DFT results

Crystal	Method	Remark	Change in enthalpy on reaction, ΔH, at 298 K [eV]
W(CH3)6(gas) + NH3(gas) → W(solid) + HCN(gas) + 5 CH4(gas)	ωB97M-V with measured sublimation enthalpies	this method missed its lab check	-4.81